DFT results

r²SCAN+rVV10 run on Fe3PtNi4 [Cmmm] finished: formation energy per atom = -0.16 eV/atom
GGA-PBEsol run on Zn3HgGe2Te8 [C2] finished: formation energy per atom = -0.19 eV/atom
GGA-PBEsol run on InGaAl3O8 [Cm] finished: formation energy per atom = -2.38 eV/atom
GGA-PBEsol run on Al11InP2Sb10 [Amm2] finished: formation energy per atom = -0.15 eV/atom
GGA-PBEsol run on BaMg3 [Fm-3m] finished: formation energy per atom = -0.04 eV/atom
r²SCAN run on AlGa3Ge4O14 [P1] finished: formation energy per atom = -2.08 eV/atom
r²SCAN run on LaNi2Al5 [Immm] finished: formation energy per atom = -0.64 eV/atom
r²SCAN run on WSnO4 [P213] finished: formation energy per atom = -1.99 eV/atom [experimental value: WSnO4 (phase not stated): formation enthalpy -1163 kJ/mol, or -2.009 eV/atom (298 K)]
SevenNet-l3i5+D3(BJ) (machine-learned potential) run on Cs2AgAuCl6 [I4/mmm] finished: formation energy per atom = -1.20 eV/atom
HSE run on La2BiS [R-3m] (remark: doubtful: it includes the strain energy of another functional's geometry) finished: formation energy per atom = -1.77 eV/atom
r²SCAN run on Ga4AsP2Bi [P-42m] finished: formation energy per atom = -0.29 eV/atom
GGA-PBEsol run on Cu8As [I4/mmm] finished: formation energy per atom = 0.02 eV/atom